tetragonal Sb$_{2}$OSe$_{2}$ (P4/nmm, tetragonal), -2% uniaxial strain along [100] | SevenNet-0+D3(BJ) (machine-learned potential) | E$_{strain}$: 1.400 meV per atom | stress along the uniaxial loading direction (positive for tension): -0.999 GPa
hexagonal WMoN$_{2}$ (P6$_{3}$/mmc, hexagonal), -1.5% biaxial strain in the (0001) plane | GGA-PBEsol | atomic volume: 9.7 A^3/atom
rhombohedral CoZnO$_{3}$ (R-3, rhombohedral) | GGA-PBEsol | maximum spin magnetic moment on a single atom: 0.656 μB
rock-salt hafnium(III) nitride (Fm-3m, cubic), +1.5% biaxial strain in the (001) plane, other dimensions held | GGA-PBEsol | density of electronic states g(E) within roughly 0.2 eV on either side of the Fermi level: 0.303 states/eV per atom | ⟨v$_{F}$⟩: 10.84 10⁵ m/s | E$_{strain}$: 11.33 meV per atom | mean in-plane stress (negative in compression): 10.15 GPa
monoclinic WMoGeSi$_{3}$ (Cm, monoclinic) | GGA-PBEsol | a-axis length: 8.536 Å | b-axis length: 3.226 Å | c-axis length: 6.454 Å | density: 8.811 g/cm³ | mean nearest-neighbour (NN) spacing: 2.599 Å | interaxial angle β in the conventional cell: 112.1 deg
monoclinic Hf$_{3}$ZrO$_{8}$ (C2/c, monoclinic) | SevenNet-l3i5 (machine-learned potential) | atomic volume: 11.4 A^3/atom
trigonal CuGe$_{2}$SnO$_{5}$ (P3m1, trigonal), +1% biaxial strain in the (0001) plane | rev-vdW-DF2 | magnetic moment per atom: 0.03 μB/atom
CrTiZrN3 (Imm2), +1% biaxial strain in the (001) plane | MACE-MPA-0 (machine-learned potential) | atomic volume: 10.3 A^3/atom
tetragonal Ba$_{2}$ZrTiO$_{6}$ (P4/mmm, tetragonal), +1% biaxial strain in the (100) plane | rigid-ion Morse (force field) (remark: without LO-TO splitting) | highest Γ-point phonon frequency: 910 cm^-1
tetragonal Ga$_{2}$AlSb$_{3}$ (I-4m2, tetragonal) | SevenNet-l3i5 (machine-learned potential) | incompressibility: 32 GPa
tetragonal TaNbSe$_{8}$ (P422, tetragonal), +2.4% biaxial strain in the (001) plane, other dimensions held | GGA-PBEsol | density of electronic states g(E) within roughly 0.2 eV on either side of the Fermi level: 0.266 states/eV per atom | E$_{strain}$: 10.32 meV per atom | mean in-plane stress (negative in compression): 2.991 GPa
chromic iodide, ultrathin sheet, +1.5% biaxial strain in its plane | GGA-PBEsol | EA: 4.46 eV
4H-germanium, +1.5% biaxial strain in the (10-10) plane | PET-MAD-S 1.6 (machine-learned potential) | lowest zone-centre optic mode frequency (negative when imaginary): 48.19 cm^-1
tetragonal TiMoN (I4$_{1}$md, tetragonal) | GGA-PBE | density of electronic states g(E) within roughly 0.2 eV on either side of the Fermi level: 0.872 states/eV per atom
rhombohedral TiAl$_{3}$O$_{6}$ (R3, rhombohedral) | MACE-MPA-0 (machine-learned potential) | G$_{VRH}$: 110.8 GPa | Hill-averaged Young's modulus: 283.7 GPa | c$_{11}$: 408.1 GPa | c$_{12}$: 168.8 GPa | c$_{13}$: 119.2 GPa | c$_{33}$: 327.0 GPa
monoclinic GaAlO$_{3}$ (Cm, monoclinic) | LDA | electron band mass: 0.31 mₑ